Computed values

| Compound | System | Theory | Remark | log₁₀ of the forward rate constant kf (s⁻¹) at 200 °C | log₁₀ of the forward rate constant kf (s⁻¹) at 300 °C | log₁₀ of the forward rate constant kf (s⁻¹) at 400 °C |
|---|---|---|---|---|---|---|
| reaction Ru(chd)(CO)3* → Ru(CO)3* + chd* on Al-terminated RuAl(100) precovered with 1.2 chd per nm² | 1.61 nm² cell, chd: 1,3-cyclohexadiene | harmonic transition-state theory on rev-vdW-DF2 | this method missed its lab check on clean surfaces' barriers; a lower path may have been missed; DFT didn't follow the whole path; may be too fast, as any rise to the separated fragments isn't counted | 6.9 | 8.1 | 8.9 |